At the RPBE//rev-vdW-DF2 level, the reaction MoCp2Cl2* + Al* → MoCp2Cl* + AlCl* on Mo(110) (remark: further bonds break past the saddle) shows an E_a relative to separately adsorbed reactants of 0.32 eV. At the r2SCAN+rVV10//rev-vdW-DF2 level, the CH2CHCHO + O → CH2CHCO + OH reaction with all species adsorbed on Rh(111) (remark: the same calculation in rev-vdW-DF2 missed its lab check; the slab's lower magnetic state isn't used) shows an E_a relative to separately adsorbed reactants of 1.65 eV.